Computed values

We ran PBE on InN2Y (P4/mmm) and found that its volume is 13.9 Å³/atom.